Compound, Symmetry, System, Functional, Remark, Result, expt.
AlTaO4(001) surface, #12, 12.3 Å thick film, GGA-PBEsol, -, ionisation energy 6.89 eV, -
InGaAlAs3, -, "thin film exposing the (010) face, ~10 Å slab cut parallel to the {100} planes of the tetragonal parent structure", r²SCAN, -, theoretical bandgap 1.09 eV, -
In4AlGa3P8, P3m1, -, GGA-PBEsol, -, conduction-band effective mass 0.11 m_e, -
Sr2PdPt3, R-3m, -, PET-OMat-S (machine-learned potential), -, isotropic aggregate V_S 1.935 km s⁻¹; Debye temperature derived from elastic moduli 235.8 K, -
BiTeI, P63mc, "sheet, 4 layers", r²SCAN+D4, -, theoretical minimum direct band gap 0.822 eV, bulk BiTeI (P-3m1): band gap = 0.38 eV
TaNbMoP3, #38, -, SevenNet-0 (machine-learned potential), -, cell volume per atom 15.5 Å³ per atom, -
Al2PAs(11-20) surface, #160, 17.7 Å thick film, PW91, doubtful: it includes the strain energy of another functional's geometry, E_surf 0.80 J m-2, -
PtNiAl3, #8, with -0.5% equibiaxial strain applied parallel to (11-20), GGA-PBEsol, -, density of electronic states g(E) within roughly 0.4 eV on either side of the Fermi level 0.237 states/eV per atom, -
YScAl2N4, #65, -, GGA-PBE, -, average distance between Al and its 6 nearest neighbours 2.237 Å, -
Bi2Te3, #166, "isolated sheet, 3-layer stack", HSE06@PBE, -, electron affinity 4.31 eV, Bi2Te3 (R-3m): electron affinity = 5.2 eV
Sc2InAlN4(010) surface, #12, 7.9 Å thick film, GGA-PBE, -, ionisation energy 4.01 eV, -
LaYH6O6, P-6, "neutral Li interstitial, 28-atom cell", r²SCAN, -, net spin magnetic moment per cell 1 Bohr magnetons; highest spin magnetic moment among all atomic sites 0.055 Bohr magnetons, -